Calculated properties

PdCo$_{3}$GeSi$_{3}$ in R3 was studied in r²SCAN, where its calculated electronic band gap equals 0.00 eV.
Within GW (G₀W₀@HSE06), In$_{2}$ScN$_{3}$ in P-3m1 (-1.5% (0001) biaxial strain, out-of-plane dimension fixed) is found to have a calculated electronic band gap of 2.45 eV.
Within PBEsol+D3(BJ), ZnHgCdSe$_{3}$ in Cm (remark: doubtful: the gap is so narrow that the bands may be crossed or inverted) is found to have a calculated electronic band gap of 0.07 eV.
B$_{3}$N$_{2}$P in C222 was studied in revTPSS, where its calculated electronic band gap equals 1.22 eV.